First-principles data

1. beta-Si3N4 (P63/m), Ge on Si's site, charge -2, Ge relaxed off the site, like an interstitial beside a vacancy, no free-carrier scattering, 1e20 defects/cm³, 300 K, relaxation-time approximation: r2SCAN + T-matrix and Boltzmann transport (remark: this method missed its lab check on dopants that give free carriers; the defect's scattering is probably a little low; may not be converged in the phonon mesh; this method makes the pure crystal's conductivity far too high) ν at 50% cumulative κL 2.6 THz, phonon mean free path ℓ at which the normalised accumulated κ is 50% 470 nm
2. ZnO, Li(i) defect, charge +1, no free-carrier scattering, 1e20 defects/cm³, 300 K, relaxation-time approximation: HSE06 (partly with r2SCAN force constants) + T-matrix and Boltzmann transport (remark: the same calculation in r2SCAN missed its lab check on dopants that give free carriers; the defect's scattering is probably a little low) ν at 50% cumulative κL 1.8 THz, phonon mean free path ℓ at which the normalised accumulated κ is 50% 210 nm
3. rhombohedral ZnInGaO4 (R3m), Na(Zn) defect, ordered model, charge -1, no free-carrier scattering, 1e20 defects/cm³, 300 K, relaxation-time approximation: r2SCAN + T-matrix and Boltzmann transport (remark: this method missed its lab check on dopants that give free carriers; the defect's scattering is probably a little low; the change in the bonds probably reaches beyond the atoms calculated; the real, disordered material conducts heat much less well) ν at 50% cumulative κL 1.7 THz, phonon mean free path ℓ at which the normalised accumulated κ is 50% 220 nm
4. 3C-SiC, Ca(Si) defect, charge +1, 3 unpaired electrons, no free-carrier scattering, 1e20 defects/cm³, 300 K, relaxation-time approximation: r2SCAN + T-matrix and Boltzmann transport (remark: this method missed its lab check on dopants that give free carriers; the defect's scattering is probably a little low; leaves out scattering by the defect's spin or reorientation; may not be converged in the phonon mesh) ν at 50% cumulative κL 5.4 THz, phonon mean free path ℓ at which the normalised accumulated κ is 50% 190 nm
5. GaN, Cu(Ga) defect, charge -1, 1 unpaired electron, no free-carrier scattering, 1e20 defects/cm³, 300 K, relaxation-time approximation: PBEsol (partly with r2SCAN force constants) + T-matrix and Boltzmann transport (remark: the same calculation in r2SCAN missed its lab check on dopants that give free carriers; the defect's scattering is probably a little low; leaves out scattering by the defect's spin or reorientation; sensitive to a small gap between the defect's levels) ν at 50% cumulative κL 4.9 THz, phonon mean free path ℓ at which the normalised accumulated κ is 50% 87 nm
6. c-BN, Ti(B) defect, charge +1, no free-carrier scattering, 1e20 defects/cm³, 300 K, relaxation-time approximation: r2SCAN + T-matrix and Boltzmann transport (remark: this method missed its lab check on dopants that give free carriers; the defect's scattering is probably a little low) ν at 50% cumulative κL 11 THz, phonon mean free path ℓ at which the normalised accumulated κ is 50% 89 nm
7. zinc-blende GaAs (F-43m), C on Ga's site, neutral, 1 unpaired electron, 1e20 defects/cm³, 300 K, relaxation-time approximation: HSE06 (partly with r2SCAN force constants) + T-matrix and Boltzmann transport (remark: the same calculation in r2SCAN missed its lab check; leaves out scattering by the defect's spin or reorientation; the change in the bonds probably reaches beyond the atoms calculated; from a small supercell, whose images affect the defect strongly) ν at 50% cumulative κL 1.5 THz, phonon mean free path ℓ at which the normalised accumulated κ is 50% 250 nm
8. monoclinic HfO2 (P21/c), C on Hf's site, charge -4, C relaxed off the site, like an interstitial beside a vacancy, no free-carrier scattering, 1e20 defects/cm³, 300 K, relaxation-time approximation: HSE06 (partly with r2SCAN force constants) + T-matrix and Boltzmann transport (remark: the same calculation in r2SCAN missed its lab check on dopants that give free carriers; the defect's scattering is probably a little low; the host's anharmonic force constants fit less well than usual) ν at 50% cumulative κL 2.0 THz, phonon mean free path ℓ at which the normalised accumulated κ is 50% 29 nm
9. cubic BAs (F-43m), Sb on B's site, charge +2, no free-carrier scattering, 1e20 defects/cm³, 300 K, relaxation-time approximation: r2SCAN + T-matrix and Boltzmann transport (remark: this method missed its lab check on dopants that give free carriers) ν at 50% cumulative κL 4.4 THz, phonon mean free path ℓ at which the normalised accumulated κ is 50% 230 nm
10. MgO, C(Mg) defect, charge +2, C relaxed off the site, no free-carrier scattering, 1e20 defects/cm³, 300 K, relaxation-time approximation: r2SCAN + T-matrix and Boltzmann transport (remark: this method missed its lab check on dopants that give free carriers; the defect's scattering is probably a little low) ν at 50% cumulative κL 4.9 THz, phonon mean free path ℓ at which the normalised accumulated κ is 50% 31 nm
11. cubic In2O3, N(O) defect, neutral, 1 unpaired electron, 1e20 defects/cm³, 300 K, relaxation-time approximation: PBEsol (partly with r2SCAN force constants) + T-matrix and Boltzmann transport (remark: the same calculation in r2SCAN missed its lab check; leaves out scattering by the defect's spin or reorientation) ν at 50% cumulative κL 1.5 THz, phonon mean free path ℓ at which the normalised accumulated κ is 50% 120 nm
12. zinc-blende AlP (F-43m), Be on Al's site, charge -1, no free-carrier scattering, 1e20 defects/cm³, 300 K, relaxation-time approximation: PBEsol (partly with r2SCAN force constants) + T-matrix and Boltzmann transport (remark: the same calculation in r2SCAN missed its lab check on dopants that give free carriers; the defect's scattering is probably a little low) ν at 50% cumulative κL 2.3 THz, phonon mean free path ℓ at which the normalised accumulated κ is 50% 380 nm
13. rutile SnO2 (P4_2/mnm), H(i) defect, charge +1, no free-carrier scattering, 1e20 defects/cm³, 300 K, relaxation-time approximation: PBEsol (partly with r2SCAN force constants) + T-matrix and Boltzmann transport (remark: the same calculation in r2SCAN missed its lab check on dopants that give free carriers; the defect's scattering is probably a little low) ν at 50% cumulative κL 2.8 THz, phonon mean free path ℓ at which the normalised accumulated κ is 50% 62 nm
14. AlN, Sn(Al) defect, charge +1, no free-carrier scattering, 1e20 defects/cm³, 300 K, relaxation-time approximation: PBEsol (partly with r2SCAN force constants) + T-matrix and Boltzmann transport (remark: the same calculation in r2SCAN missed its lab check on dopants that give free carriers; the defect's scattering is probably a little low) ν at 50% cumulative κL 6.3 THz, phonon mean free path ℓ at which the normalised accumulated κ is 50% 62 nm
15. sapphire (Al2O3), Ni(i) defect, charge +2, 2 unpaired electrons, no free-carrier scattering, 1e20 defects/cm³, 300 K, relaxation-time approximation: r2SCAN + T-matrix and Boltzmann transport (remark: this method missed its lab check on dopants that give free carriers; the defect's scattering is probably a little low; leaves out scattering by the defect's spin or reorientation) ν at 50% cumulative κL 3.9 THz, phonon mean free path ℓ at which the normalised accumulated κ is 50% 64 nm
16. wurtzite BeO (P6_3mc), P(O) defect, neutral, 1 unpaired electron, 1e20 defects/cm³, 300 K, relaxation-time approximation: PBEsol (partly with r2SCAN force constants) + T-matrix and Boltzmann transport (remark: the same calculation in r2SCAN missed its lab check; leaves out scattering by the defect's spin or reorientation; the change in the bonds probably reaches beyond the atoms calculated; from a small supercell, whose images affect the defect strongly; rough, as an atom is too loosely held to be harmonic) ν at 50% cumulative κL 10 THz, phonon mean free path ℓ at which the normalised accumulated κ is 50% 32 nm
17. GaP, Na(Ga) defect, charge -2, no free-carrier scattering, 1e20 defects/cm³, 300 K, relaxation-time approximation: r2SCAN + T-matrix and Boltzmann transport (remark: this method missed its lab check on dopants that give free carriers; the defect's scattering is probably a little low) ν at 50% cumulative κL 1.4 THz, phonon mean free path ℓ at which the normalised accumulated κ is 50% 400 nm
18. cubic C (Fd-3m), vanadium substitutional, charge +1, V relaxed off the site, no free-carrier scattering, 1e20 defects/cm³, 300 K, relaxation-time approximation: PBEsol (partly with r2SCAN force constants) + T-matrix and Boltzmann transport (remark: the same calculation in r2SCAN missed its lab check on dopants that give free carriers; from a small supercell, whose images affect the defect strongly) ν at 50% cumulative κL 5.1 THz, phonon mean free path ℓ at which the normalised accumulated κ is 50% 1800 nm
19. diamond cubic Si (Fd-3m), Al on Si's site, charge -1, no free-carrier scattering, 1e20 defects/cm³, 300 K, relaxation-time approximation: HSE06 (partly with r2SCAN force constants) + T-matrix and Boltzmann transport (remark: the same calculation in r2SCAN missed its lab check on dopants that give free carriers) ν at 50% cumulative κL 2.3 THz, phonon mean free path ℓ at which the normalised accumulated κ is 50% 820 nm
20. monoclinic ZrO2 (P21/c), As on Zr's site, charge -1, no free-carrier scattering, 1e20 defects/cm³, 300 K, relaxation-time approximation: PBEsol (partly with r2SCAN force constants) + T-matrix and Boltzmann transport (remark: the same calculation in r2SCAN missed its lab check on dopants that give free carriers; the defect's scattering is probably a little low; the host's anharmonic force constants fit less well than usual) ν at 50% cumulative κL 2.7 THz, phonon mean free path ℓ at which the normalised accumulated κ is 50% 28 nm
21. zinc-blende BP, Cl(P) defect, charge +2, no free-carrier scattering, 1e20 defects/cm³, 300 K, relaxation-time approximation: HSE06 (partly with r2SCAN force constants) + T-matrix and Boltzmann transport (remark: the same calculation in r2SCAN missed its lab check on dopants that give free carriers; from a small supercell, whose images affect the defect strongly) ν at 50% cumulative κL 3.3 THz, phonon mean free path ℓ at which the normalised accumulated κ is 50% 430 nm
22. Ge, Ni(i) defect, neutral, 1e20 defects/cm³, 300 K, relaxation-time approximation: PBEsol (partly with r2SCAN force constants) + T-matrix and Boltzmann transport (remark: the same calculation in r2SCAN missed its lab check; the host's gap nearly or wholly closes in this functional; rough, as an atom is too loosely held to be harmonic; sensitive to a small gap between the defect's levels) ν at 50% cumulative κL 0.96 THz, phonon mean free path ℓ at which the normalised accumulated κ is 50% 870 nm
23. AlAs, 300 K, relaxation-time approximation: r2SCAN + Boltzmann transport (3- and 4-phonon and isotope scattering) ν at 10% cumulative κL 0.96 THz, ν at 50% cumulative κL 2.6 THz, ν at 90% cumulative κL 3.7 THz
24. AlSb, N(Sb) defect, neutral, 1e20 defects/cm³, 300 K, relaxation-time approximation: r2SCAN + T-matrix and Boltzmann transport (remark: this method missed its lab check) ν at 50% cumulative κL 1.1 THz, phonon mean free path ℓ at which the normalised accumulated κ is 50% 630 nm